Computed values

Calculations on Mn on Ga's site next to a vacancy of N in wurtzite GaN (P63mc) (charge +2, spin 3/2, about Cs symmetry, nucleus: Ga with 4 N at 1.93 to 1.99 Å, 3.17 Å from the atom with the most spin, mean of 2 alike) with HSE06 (remark: may be spin-contaminated; the isotropic part lacks core polarization) yield a ⁶⁹Ga principal hyperfine coupling constant (smallest in magnitude) of 20.0 MHz, a ⁶⁹Ga principal hyperfine coupling constant (second largest in magnitude) of 20.5 MHz and a gallium-69 hyperfine parameter along the principal axis of strongest coupling of 24.8 MHz.